DFT results

Compound	Symmetry	System	Method	Remark	Result
TiNb₃Co₇Cu	R3m	Ag at the Cu position (Ag_Cu), 1 in 4	optPBE-vdW	-	electronic density of states near the Fermi level (within about 0.4 eV) 1.395 states/eV per atom
Sr₃Cu₂Sn₇	P2/m	neutral Sr vacancy (V_Sr) (next to 4 Cu and 10 Sn), 24-atom cell	optB88-vdW	-	electronic density of states near the Fermi level (within about 0.4 eV) 0.435 states/eV per atom
AcMnOTe₂	C2/m	neutral H in an interstitial position (Hᵢ), 30-atom cell	PBEsol	not the ground state	electronic density of states near the Fermi level (within about 0.4 eV) 0.351 states/eV per atom; spin polarization P close to the Fermi level 30.94 %; total spin moment m_s of the cell 23.5 μB; maximum spin magnetic moment on a single atom 3.722 μB
A15 Cr₃Ge	-	Pb at the Cr position (Pb_Cr), 1 in 24	N12	-	electronic density of states near the Fermi level (within about 0.4 eV) 0.900 states/eV per atom
VMoIr₆	P6̄m2	neutral vanadium antisite on the Ir site (site 2 of 2), 24-atom cell	HSE06	-	electronic density of states near the Fermi level (within about 0.4 eV) 0.450 states/eV per atom
Mo₃Cu₄Al₄	Cm	Ag at the Cu position (Ag_Cu) (site 4 of 4), 1 in 12	r²SCAN+rVV10	-	electronic density of states near the Fermi level (within about 0.4 eV) 0.485 states/eV per atom
LaNi₃GaB	P3̄1m	neutral Ga vacancy (V_Ga), 36-atom cell	PBEsol	-	electronic density of states near the Fermi level (within about 0.4 eV) 0.574 states/eV per atom
Mg8LaZn4	I4/mmm	-	r²SCAN+SOC	doubtful	electronic density of states near the Fermi level (within about 0.4 eV) 0.324 states/eV per atom